First-principles data

β-Si3N4(0001) with NH2 and NH coverages of 6.0 and 6.0 nm⁻², recoil ejection of NH from the surface, kick along the outward normal to the group NH as a whole, which has 2 N-Si bonds to the surface and whose N lies 2.35 Å below the highest atom, 1.50 nm² cell at 0 K, one trajectory after a recoil of 11.26 eV by r²SCAN molecular dynamics → magnetic moment summed over the atomic spheres of the NH at 4.62 fs 0.00 μB, magnetic moment summed over the atomic spheres of the NH at 10.01 fs 0.00 μB, magnetic moment summed over the atomic spheres of the NH at 16.68 fs 0.35 μB, magnetic moment summed over the atomic spheres of the NH at 25.04 fs 0.80 μB, magnetic moment summed over the atomic spheres of the NH at 35.51 fs 0.90 μB, magnetic moment summed over the atomic spheres of the NH at 50.56 fs 1.03 μB